DFT results

At the PBEsol on rescaled r2SCAN geometries level, an O interstitial (O_i) in W (space group No. 223) (H2O and H2 partial pressures of 1 bar each, compound formation neglected) (remark: the same calculation in r2SCAN missed its lab check on heats of solution) shows a log₁₀ solubility of O (O/host atomic ratio) at 100 °C of -27.7, a log₁₀ solubility of O (O/host atomic ratio) at 400 °C of -16.4 and a log₁₀ solubility of O (O/host atomic ratio) at 800 °C of -11.1. At the r2SCAN level, one oxygen atom captured by a single vacancy in Au (space group No. 225) (exposed to O2 gas at 1 bar, equilibrium vacancy population, compound formation suppressed) (remark: not checked against measurements) shows a log₁₀ solubility of O (O/host atomic ratio) at 100 °C of -20.0, a log₁₀ solubility of O (O/host atomic ratio) at 400 °C of -12.6 and a log₁₀ solubility of O (O/host atomic ratio) at 800 °C of -9.0.